{"formula": "gas-phase oxygen atom transfer (OAT) reaction of MoOCl4 with CO forming MoCl4 and CO2", "xc": "ωB97X-D3(BJ)", "Hirshfeld charge of Mo in the first product [e]": 0.61, "new C–O bond length in the second product [Å]": 1.16, "BO_Mayer(C–O) of the new bond in product 2": 2.11, "Hirshfeld charge on C in the second product [e]": 0.35}